DFT results

Mobile holes (h⁺) in Li<sub>3</sub>Sc(BO<sub>3</sub>)<sub>2</sub> (space group P2<sub>1</sub>/c) was studied in HSE06 with spin–orbit coupling, where its Seebeck coefficient S at T = 300 K and doping concentration 1e+18 cm⁻³ equals 704 uV/K, its Seebeck coefficient S at T = 300 K and doping concentration 1e+19 cm⁻³ equals 506 uV/K, its Seebeck coefficient S at T = 300 K and doping concentration 1e+20 cm⁻³ equals 312 uV/K and its Seebeck coefficient S at T = 300 K and doping concentration 1e+21 cm⁻³ equals 141 uV/K. Within r²SCAN with spin–orbit coupling, holes in ZrPdSi (space group Pnma) (remark: The undoped crystal's own electrons and holes change the coefficient by 10 μV/K or more up to 10²¹ per cm³ at 300 K, up to 10²¹ at 600 K and up to 10²¹ at 900 K, and the second set's often at heavier doping and lower temperature too. Those values, of which some even have their sign reversed, hang on the overlap, and on giving electrons and holes the same relaxation time. HSE06 gives these bands no gap) is found to have a Seebeck coefficient S at T = 300 K and doping concentration 1e+18 cm⁻³ of -13 uV/K, a Seebeck coefficient S at T = 300 K and doping concentration 1e+19 cm⁻³ of -11 uV/K, a Seebeck coefficient S at T = 300 K and doping concentration 1e+20 cm⁻³ of 4 uV/K and a Seebeck coefficient S at T = 300 K and doping concentration 1e+21 cm⁻³ of 55 uV/K.